DFT results

| Crystal | Case | Method | Hirshfeld charge on the Ti atom [e] | Hirshfeld charge on the silyl ligand [e] | Hirshfeld charge on each dimethylamido ligand [e] |
|---|---|---|---|---|---|
| gaseous Ti(SiH3)(NMe2)3 | name: tris(dimethylamido)(silyl)titanium | ωB97X-D3(BJ) | 0.40 | -0.23 | -0.06 |